{"compound": "intermetallic NbRhCoGa", "space_group": "F-43m, No. 216", "system": "Sn substituting for Ga (SnGa), 1 in 8", "method": "PET-OMat-S (machine-learned potential)", "substitution energy [eV]": 0.7}
{"compound": "intermetallic YCu4", "space_group": "Fmmm, No. 69", "system": "Sc substituting for Y (ScY), 1 in 6", "method": "r²SCAN", "substitution energy [eV]": 0.1}
{"compound": "cesium strontium niobium oxide CsSr2Nb3O10", "space_group": "P4/mmm, No. 123", "system": "Mo substituting for Nb (MoNb) (6-fold site), 1 in 6", "method": "HSE06", "remark": "doubtful: it includes the strain energy of another functional's geometry", "substitution energy [eV]": 3.1}
{"compound": "Ga2S2Te", "space_group": "I41md", "system": "Cl substituting for Te, 1 in 6", "method": "PET-OMat-S (machine-learned potential)", "substitution energy [eV]": -0.3}
{"compound": "ZrRhPdAu", "space_group": "Pmmm", "system": "Co substituting for Pd, 1 in 8", "method": "PBEsol", "substitution energy [eV]": 0.7}
{"compound": "In3GaSe3S", "system": "Pb substituting for Ga (PbGa) in a sheet, 1 in 4", "method": "PBEsol", "substitution energy [eV]": 1.3}
{"compound": "cesium indium sulfide Cs4In2S5", "space_group": "P-1, No. 2", "system": "Rb substituting for Cs (RbCs) (3-fold site), 1 in 16", "method": "HSE06", "substitution energy [eV]": 0.1}
{"compound": "Zn2SeTe", "space_group": "P-4m2, No. 115", "system": "Sb substituting for Se (SbSe), 1 in 8", "method": "PBEsol", "substitution energy [eV]": 2.0}
{"compound": "Cd5ZnS4Te2", "space_group": "P3m1, No. 156", "system": "Br substituting for Te (BrTe) (site 2 of 2), 1 in 8", "method": "SevenNet-l3i5 (machine-learned potential)", "substitution energy [eV]": -0.9}
{"compound": "wurtzite CdSe", "space_group": "P63mc", "system": "Hg substituting for Cd, 1 in 18", "method": "PBEsol+D3(BJ)", "remark": "doubtful: it includes the strain energy of another functional's geometry", "substitution energy [eV]": 0.7}
{"compound": "intermetallic Ag4Al3", "space_group": "I4mm, No. 107", "system": "Ni substituting for Al (NiAl) (site 3 of 3), 1 in 15", "method": "r²SCAN", "substitution energy [eV]": -1.1}
{"compound": "intermetallic Rh3NiZn4", "space_group": "P4/mmm, No. 123", "system": "Au substituting for Ni (AuNi), 1 in 4", "method": "TM", "remark": "doubtful: it includes the strain energy of another functional's geometry", "substitution energy [eV]": 0.1}
{"compound": "strontium iron oxide Sr4Fe4O11", "space_group": "Cmmm, No. 65", "system": "Cl substituting for O (ClO) (site 2 of 3), 1 in 22", "method": "r²SCAN", "remark": "not the ground state", "substitution energy [eV]": 2.4}
{"compound": "Sc2ZnO4 spinel", "system": "Cu substituting for Zn (CuZn), 1 in 4", "method": "optPBE-vdW", "substitution energy [eV]": 2.7}
{"compound": "intermetallic HfZrAg", "space_group": "P4/nmm, No. 129", "system": "Zn substituting for Ag (ZnAg), 1 in 8", "method": "r2SCAN+SOC", "remark": "doubtful: it includes the strain energy of another functional's geometry", "substitution energy [eV]": -0.2}
{"compound": "Ga4Al4As5Sb3", "space_group": "P3m1, No. 156", "system": "Sn substituting for Ga (SnGa) (site 2 of 4), 1 in 12", "method": "N12", "remark": "doubtful: it includes the strain energy of another functional's geometry", "substitution energy [eV]": 1.0}